Calculated properties

Calculations on Al silicate Al-O bond cleavage by H$_3$PO$_4$ (Al(OH)$_2$(H$_2$O)-OSi(OH)$_3$ cluster, water as solvent) (3 additional explicit water molecules, 1 M etchant, pathway in which the metal first binds the incoming group) with ωB97M-V/C-PCM//B3LYP-D4 (remark: this method missed its lab check; the metal has fewer neighbors than in many solids, so may react far more easily than its film; the metal may hold too few waters; ωB97M-V's barriers on metals are below measured ones; forms with a further bridge, which can be much lower, were left out) yield an effective activation Gibbs energy at 25 °C (maximum rise above the lowest preceding minimum, reactants included) of 49.1 kJ mol⁻¹ and a log10(k$_{Eyring}$/s⁻¹) per bond at 25 °C with 1 mol/L etchant of 4.2.